* Y3PdIn5 (P-62m), -1.5% [1-100] uniaxial strain: r2SCAN DOS within ~0.2 eV of E_F 0.284 states/eV per atom, E_strain 1.717 meV atom⁻¹, axial stress under uniaxial loading (tensile positive) -1.604 GPa
* RhPd2Pt2 (C2/m): rSCAN DOS within ~0.2 eV of E_F 1.806 states/eV per atom